Calculated properties

Pb2CdO2I2 (C2/m) by LDA → formation energy -1.22 eV/atom